DFT results

## tetragonal Hf3Si2 (P4/mbm, no. 127), -0.5% biaxial strain parallel to (001)
HSE12s+SOC results
density of states within about 0.2 eV of the Fermi level: 0.501 states/eV per atom

## Li5AgCu4 (Cmmm), -0.75% uniaxial strain along [100]
HSE12 results
volume: 14.3 Å³ per atom